Q: What does DFT-LDA give for MnAu2Ga in Fm-3m, No. 225 (cell parameters taken from MnCu2Ga)?
A: The density of states within about 0.2 eV of the Fermi energy is 0.470 states/eV per atom, the average vF is 6.097 10⁵ m/s, the spin polarisation in the vicinity of the Fermi level is -31.21 % and the largest atomic spin magnetic moment is 2.859 μB.

Task: estimate the r²SCAN result for Sc2TeSe in P-6m2 (+3% uniaxial strain along [0001]).
Answer: density of states within about 0.2 eV of the Fermi energy 0.707 states/eV per atom, average vF 3.028 10⁵ m/s, isotropically averaged Drude plasma energy 2.905 eV, free-carrier plasma energy in the ab plane 2.795 eV, c-axis Drude plasma frequency 3.113 eV and mean ρ0 × λ over crystal directions 21.13 10⁻¹⁶ Ω m²

Task: estimate the HISS result for WPt2 in Cmcm, No. 63.
Answer: density of states within about 0.2 eV of the Fermi energy 0.287 states/eV per atom

Task: estimate the GGA-PBEsol result for AuGeAs2 in C2/m, No. 12 (at a pressure of 10 GPa).
Answer: density of states within about 0.2 eV of the Fermi energy 0.333 states/eV per atom and average vF 9.427 10⁵ m/s

Q: What does r²SCAN give for La5ScIn2N2 in I4/mmm?
A: The density of states within about 0.2 eV of the Fermi energy is 0.504 states/eV per atom.

Q: What does GGA-PBEsol give for LaTiAu2Ga in I-4m2, No. 119?
A: The density of states within about 0.2 eV of the Fermi energy is 0.786 states/eV per atom, the GH is 25.16 GPa, the Young's modulus (Voigt–Reuss–Hill average) is 70.04 GPa, the second-order elastic constant C11 is 122.3 GPa, the second-order elastic constant C12 is 95.47 GPa and the second-order elastic constant C13 is 101.1 GPa.

Task: estimate the GGA-PBEsol result for MgYAu2Cd2 in P-3m1, No. 164 ((0001) biaxial strain, ε = +1.5%).
Answer: density of states within about 0.2 eV of the Fermi energy 0.499 states/eV per atom, ΔE vs. the undeformed cell 6.062 meV per atom and average of the two in-plane principal stresses (tension taken as positive) 2.927 GPa

Task: estimate the HSE result for TaCuGa2 in P4/mmm, No. 123.
Answer: density of states within about 0.2 eV of the Fermi energy 0.166 states/eV per atom and average vF 9.672 10⁵ m/s